Calculations on KIrSe2(11-20) surface in R-3m (11.6 Å film) with r²SCAN yield an electron affinity of 3.14 eV. Calculations on a two-dimensional (2D) nanosheet of HfZrSnS6 in R3 (1 layer) with HSE06+D3 yield an electron affinity of 5.67 eV. Calculations on the (100) surface of K2CaBr4 in C2/m (18.3 Å film) with r²SCAN yield an electron affinity of 1.31 eV. With GGA-PBEsol, we obtain for corundum-type indium sesquioxide(0001) surface (4.9 Å film) an electron affinity of 4.45 eV. Experimentally, In2O3 (Ia-3) has an electron affinity of 4.45 eV. Calculations on KAgC2(110) surface in P4/mmm (14.9 Å film) with GGA-PBEsol yield an electron affinity of 2.97 eV. Calculations on Hf2CN4(11-20) surface in P-3m1 (7.0 Å film) with GGA-PBEsol yield an electron affinity of 2.97 eV. Calculations on SrCuBiS3(010) surface in P21/m (7.9 Å film) with r²SCAN yield an electron affinity of 3.06 eV. With HSE06+D3(BJ), we obtain for a two-dimensional (2D) nanosheet of W3S4Te2 in Cm (1 layer) (remark: doubtful) an electron affinity of 2.99 eV.